{"compound": "CoTi", "space_group": "Pm3̄m", "system": "(001)-plane biaxial strain: +1.5%, cell clamped out of plane", "method": "PET-OMat-S (machine-learned potential)", "ΔE vs. the undeformed cell [meV atom⁻¹]": 6.242, "mean in-plane stress σ∥ (positive = tensile) [GPa]": 4.897}
{"compound": "calcium nitride chloride", "space_group": "R3̄m", "system": "-3% uniaxial deformation along [0001], cell otherwise fixed", "method": "PET-OMAD-S (machine-learned potential)", "ΔE vs. the undeformed cell [meV atom⁻¹]": 5.764, "tension-positive uniaxial stress [GPa]": -3.342}